* β-Si$_{3}$N$_{4}$(0001) with 6.0 NH$_{2}$ and 6.0 NH groups per nm², Cl-substituted at 4.0 NH$_{2}$ sites per nm², one impact of a neutral 25 eV Ar atom, incident along the normal, on a line that passes 1.45 Å from Cl 0.3 Å above the top and 1.65 Å from H 0.8 Å below the top, slab at 0 K, at the moment of the greatest force on the projectile: r²SCAN molecular dynamics (remark: one trajectory, not a mean) net force on the projectile 17.2 eV/Å, distance from the impinging particle to its closest hydrogen neighbor 1.84 Å, vertical distance of the projectile below the host's top atom (negative above it) -0.10 Å, projectile's kinetic energy 7.23 eV
* bare Si(100), with buckled dimers (p(2×2)), one impact of a neutral 25 eV Br atom, incident along the normal, aimed at a point 0.1 Å from the highest Si atom, on a line that passes 0.10 Å from Si at the top and 1.82 Å from Si 1.4 Å below the top, slab at 0 K, at the moment of the greatest force on the projectile: r²SCAN molecular dynamics (remark: one trajectory, not a mean) net force on the projectile 38.6 eV/Å, distance from the impinging particle to its closest silicon neighbor 1.60 Å, vertical distance of the projectile below the host's top atom (negative above it) -1.45 Å, projectile's kinetic energy 15.36 eV